r2SCAN+rVV10 predicts that tetragonal BaGe$_2$Te$_4$ (I4/m) has a barycentre of the filled part of the Te 5s band referenced to the Fermi energy of -11.41 eV, a Te 5p orbital occupancy per atom of 4.4 and a barycentre of the filled part of the Te 5p band referenced to the Fermi energy of -3.00 eV.
r2SCAN+rVV10 gives K3Ce3MnS8 (R-3m) a barycentre of the filled part of the Mn 3d band referenced to the Fermi energy of -2.78 eV, a S 3p orbital occupancy per atom of 4.8 and a barycentre of the filled part of the S 3p band referenced to the Fermi energy of -2.45 eV.